r²SCAN run on interstitial Cu in amorphous HfO2, charge +2, mean over cells' lowest sites (remark: a learned potential made the glass) finished: Bader charge of Cu = 1.14 e, net spin moment = 1 μB